Compound  Theory  Shortest distance to an Ag atom at the most stable adsorption site [Å]  Height above the topmost atom of the clean surface at the most stable adsorption site [Å]  Bader charge at the most stable site [e]  Size of the adatom's Hirshfeld spin moment at its lowest-energy binding site [μ_B]
single silicon atom on the (110) face of silver  r2SCAN+rVV10  2.54  0.99  0.13  0.00